Simulation summary

According to r2SCAN ΔSCF on r2SCAN+rVV10 geometries, a surface Mo atom (bonded to O and 10 Mo, and to N of the adsorbate; 1.0 Å below the adsorbate-free surface's top heavy atom) beside intact adsorbed HNMe2 on Mo(110) surface with a 1/2 ML (2×1) oxygen overlayer in threefold sites (surface coverage 0.89 nm⁻²) (remark: its lab check passed, but had no case like this) has a Mo 3d5/2 core-electron binding energy (CEBE) from EF on a scale anchored to one measured line of 228.17 eV, a XPS chemical shift of Mo 3d5/2 from the substrate component of 0.27 eV, an initial-state contribution to the Mo 3d5/2 core-level shift relative to the substrate peak of 0.44 eV and a Mo 3d5/2 final-state shift vs. the substrate line of -0.17 eV.